{"formula": "Ta0.222Nb0.778Si2", "sg": "P6222", "case": "random alloy", "xc": "DFT (r2SCAN)", "E_form [eV atom⁻¹]": -0.52}
{"formula": "Ca6Sb2AsP", "sg": "P21/c, No. 14", "case": "antimony vacancy", "xc": "r²SCAN+rVV10 with HSE06 band edges", "number of unpaired electrons in the +3 charge state": 0.00, "number of unpaired electrons in the +2 charge state": 1, "number of unpaired electrons in the +1 charge state": 0.00, "number of unpaired electrons in the 0 charge state": 1}